Computed values

reaction Zr(SH)₄(g) + e⁻ → Zr(SH)₃(g) + SH⁺(g) + 2e⁻ by PBE0-D3(BJ)//ωB97X-D3(BJ) (remark: not checked against measurements) → thermochemical threshold at 0 K 14.15 eV
loss of one H atom from adsorbed C₂H₄ to the Al/Ni-terminated NiAl(110) surface, leaving CH₂CH* and H* by RPBE//rev-vdW-DF2 (remark: the reactant is unbound in this method, so this means little) → transition-state energy relative to the adsorbed reactant 1.09 eV